1. amorphous In-Ga-O with In:Ga = 1:1, Ga atom (bonded to 4 O; 3.77 Å from the defect) at an O vacancy holding two H (charge +2; as one H on metal and a hydroxyl; the missing O was bonded to 2 In and 1 Ga; nearest metals Ga at 1.8 Å, In at 2.3 Å, In at 2.9 Å, In at 3.7 Å and Ga at 3.7 Å): r2SCAN meta-GGA (remark: such values missed their lab check; a learned potential made the glass) C_Q(⁷¹Ga) -20.9 MHz, EFG asymmetry parameter η 0.84
2. amorphous Ga-Zn-O with Ga:Zn = 5:1, Ga atom (bonded to 4 O at 1.80 to 1.88 Å), sample 8, generated by quenching, no defect introduced: LAK on r2SCAN geometries (remark: such values missed their lab check; a learned potential made the glass) C_Q(⁷¹Ga) 21.1 MHz
3. amorphous multicomponent oxide with In, Ga and Zn cations in a mole ratio of 1:3:2, Ga atom (bonded to 4 O; 2.43 Å from the defect) at interstitial H (charge -1; as H on metal; nearest metals In at 1.8 Å, In at 2.3 Å, Ga at 2.4 Å, Ga at 2.7 Å and Ga at 3.1 Å): LAK on r2SCAN geometries (remark: such values missed their lab check; a learned potential made the glass; usually not the lowest form at this charge; includes a lasting rearrangement of the glass) C_Q(⁷¹Ga) 11.6 MHz
4. amorphous In-Ga-O with In:Ga = 1:5, Ga atom (bonded to 4 O at 1.81 to 1.89 Å), sample 8, generated by quenching, no defect introduced: r2SCAN with semicore states (remark: such values missed their lab check; a learned potential made the glass) C_Q(⁷¹Ga) 14.5 MHz
5. amorphous In-Ga oxide (In:Ga = 1:2), Ga atom (neighbours O at 1.81, 1.83, 1.83 and 1.85 Å; nearest metal Ga at 2.99 Å; 2.44 Å from the defect) at interstitial H (charge +1; as a hydroxyl; nearest metals Ga at 2.4 Å, In at 2.6 Å, In at 2.7 Å, In at 3.0 Å and Ga at 3.1 Å): LAK on r2SCAN geometries (remark: such values missed their lab check; a learned potential made the glass) C_Q(⁷¹Ga) -14.8 MHz, EFG asymmetry parameter η 0.53
6. amorphous multicomponent oxide with In, Ga and Zn cations in a mole ratio of 3:2:1, Ga atom (with a share of the trapped electrons; neighbours O at 1.88, 1.89 and 1.98 Å; nearest metal Ga at 2.54 Å; 4.27 Å from the defect) at an O vacancy holding one H (charge -1; as H on metal; the missing O was bonded to 2 In and 2 Ga; nearest metals Ga at 1.7 Å, Ga at 1.9 Å, In at 2.9 Å, In at 3.4 Å and In at 3.4 Å): LAK on r2SCAN geometries (remark: such values missed their lab check; a learned potential made the glass; it may ionize in a larger cell; metals trap two of the electrons, and in HSE06 such forms are almost never as stable as charge +1; includes a lasting rearrangement of the glass; the sign means little, as η is near 1) C_Q(⁷¹Ga) 24.2 MHz, EFG asymmetry parameter η 0.82
7. amorphous Ga-Zn-O with Ga:Zn = 2:1, Ga atom (bonded to 4 O; 3.74 Å from the defect) at an O vacancy with one H 2.8 Å away (charge -1; as H on metal; the missing O was bonded to 2 Ga and 1 Zn; the metals nearest to the vacant site are Ga at 1.5 Å, Ga at 1.5 Å, Zn at 2.6 Å, Ga at 3.5 Å and Zn at 3.5 Å): r2SCAN meta-GGA (remark: such values missed their lab check; a learned potential made the glass; metals trap two of the electrons) C_Q(⁷¹Ga) 12.7 MHz, EFG asymmetry parameter η 0.80
8. amorphous multicomponent oxide with In, Ga and Zn cations in a mole ratio of 1:2:1, Ga atom (bonded to 5 O at 1.85 to 2.22 Å), sample 5, generated by quenching, no defect introduced: LAK on r2SCAN geometries (remark: such values missed their lab check; a learned potential made the glass) C_Q(⁷¹Ga) 16.7 MHz
9. amorphous multicomponent oxide with In, Ga and Zn cations in a mole ratio of 1:4:1, Ga atom (bonded to 5 O at 1.87 to 2.06 Å), sample 6, generated by quenching, no defect introduced: LAK on r2SCAN geometries (remark: such values missed their lab check; a learned potential made the glass) C_Q(⁷¹Ga) -11.7 MHz
10. InGaZnO₄ in a low-density amorphous state at 5.53 g/cm³, Ga atom (bonded to 4 O; 3.18 Å from the defect) at an O vacancy (charge +2; the missing O was bonded to 1 In, 1 Ga and 2 Zn; nearest metals Zn at 1.5 Å, Ga at 2.3 Å, In at 2.4 Å, Ga at 3.2 Å and Zn at 3.3 Å): r2SCAN meta-GGA (remark: such values missed their lab check; a learned potential made the glass) C_Q(⁷¹Ga) -12.9 MHz, EFG asymmetry parameter η 0.73
11. amorphous Ga-Zn-O with Ga:Zn = 1:2, Ga atom (bonded to 4 O; 3.92 Å from the defect) at an O vacancy holding one H (charge +1; as H on metal; the missing O was bonded to 1 Ga and 2 Zn; nearest metals Ga at 1.7 Å, Zn at 1.9 Å, Zn at 3.3 Å, Zn at 3.3 Å and Ga at 3.3 Å): HSE06 on r2SCAN geometries (remark: such values missed their lab check; a learned potential made the glass) C_Q(⁷¹Ga) -11.4 MHz
12. amorphous In-Ga-O with In:Ga = 3:1, Ga atom (bonded to 5 O; to 6 O without the defect; 2.16 Å from the defect) at an O vacancy holding two H (charge 0; as two H on metals; the missing O was bonded to 3 In and 1 Ga; nearest metals In at 2.1 Å, Ga at 2.2 Å, In at 2.3 Å, In at 2.4 Å and In at 3.3 Å): LAK on r2SCAN geometries (remark: such values missed their lab check; a learned potential made the glass) C_Q(⁷¹Ga) -16.9 MHz
13. amorphous Ga₂O₃ (a-Ga₂O₃), Ga atom (bonded to 4 O at 1.79 to 1.92 Å), sample 8, generated by quenching, no defect introduced: r2SCAN with semicore states (remark: such values missed their lab check; a learned potential made the glass) C_Q(⁷¹Ga) 15.8 MHz
14. amorphous Ga-Zn-O with Ga:Zn = 1:5, Ga atom (bonded to 4 O; 3.72 Å from the defect) at an O vacancy holding two H (charge 0; as two H on metals; the missing O was bonded to 1 Ga and 3 Zn; nearest metals Zn at 1.6 Å, Ga at 2.0 Å, Zn at 2.2 Å, Zn at 2.3 Å and Ga at 3.3 Å): r2SCAN meta-GGA (remark: such values missed their lab check; a learned potential made the glass) C_Q(⁷¹Ga) -17.3 MHz, EFG asymmetry parameter η 0.07
15. amorphous Ga-Zn-O with Ga:Zn = 1:1, Ga atom (with a share of the trapped electrons; neighbours O at 1.92, 1.92 and 2.07 Å; nearest metal Zn at 2.36 Å; 3.43 Å from the defect) at interstitial H (charge -1; as a hydroxyl; nearest metals Ga at 2.4 Å, Zn at 2.5 Å, Zn at 2.5 Å, Ga at 2.8 Å and Ga at 3.0 Å): r2SCAN meta-GGA (remark: such values missed their lab check; a learned potential made the glass; metals trap two of the electrons) C_Q(⁷¹Ga) -25.4 MHz, EFG asymmetry parameter η 0.84
16. amorphous multicomponent oxide with In, Ga and Zn cations in a mole ratio of 2:3:1, Ga atom (neighbours O at 1.77, 1.83, 1.86 and 1.88 Å; nearest metal Ga at 3.03 Å; 2.3 Å from the defect) at interstitial H (charge +1; as a hydroxyl; nearest metals Ga at 2.3 Å, Zn at 2.5 Å, In at 2.6 Å, Ga at 3.0 Å and In at 3.2 Å): LAK on r2SCAN geometries (remark: such values missed their lab check; a learned potential made the glass) C_Q(⁷¹Ga) -12.4 MHz, EFG asymmetry parameter η 0.30